Simulation summary

ScRh2NiB [No. 123] by PET-OMat-S (machine-learned potential) -> average volume per atom 13 A^3/atom
La2Si [No. 63] by HSE06 hybrid DFT -> density of states within about 0.2 eV of the Fermi energy 0.641 states/eV per atom
TaBiO5 [No. 15] by vdW-DF -> CBM effective mass 1.57 m_0
MgCdZnS3 [No. 1], on the lattice of MgCdZnSe3 by r2SCAN meta-GGA (remark: without LO-TO splitting) -> top zone-centre optical mode 272 cm^-1
Ta2PtGa3 [No. 166] by r2SCAN meta-GGA -> density ρ 13.76 g/cm3, mean nearest-neighbor separation 2.660 Å, lattice constant a 5.118 Å, unit-cell edge length c 12.23 Å, average Ga-site bond length (6 nearest neighbors) 2.545 Å
TiNb2Mn3 [No. 123], +0.5% uniaxial strain along [100] by DFT (PBEsol) (remark: without LO-TO splitting) -> top zone-centre optical mode 329 cm^-1
Sb4Te4SeS [No. 10] by DFT-LDA -> G_Hill 24.94 GPa, Hill Young's modulus EH 62.18 GPa, isotropic Poisson ratio (VRH) 0.247, vL (polycrystal) 3.419 km/s, S-wave velocity of the polycrystalline material 1.982 km/s, elastic Debye temperature θD 213.2 K
Cu2PSe4 [I-42m] by DFT (PBEsol) -> bulk elastic modulus 39 GPa
KSrHgAs [No. 216] by DFT (PBEsol) -> bulk elastic modulus 32 GPa
Tl3TeBr [C2/m] by rVV10 (remark: without LO-TO splitting) -> top zone-centre optical mode 104 cm^-1
Ba3La3AlGa2Si3 [No. 5] by r²SCAN+SOC -> computed electronic band gap 0.0 eV
ZrTiTe4 [No. 10] by optB88-vdW -> average volume per atom 29 A^3/atom